Calculated properties

PBE gives a substitutional Cu impurity at the Fe site (Cu_Fe) in L12 Ni₃Fe (Pm3̄m, No. 221) (1 in 8) an electronic DOS in a window of about ±0.4 eV centered on the Fermi energy of 0.881 states/eV per atom, an electron spin polarization in an energy window around EF of -56.00 % and a maximum local spin moment of 2.897 μB.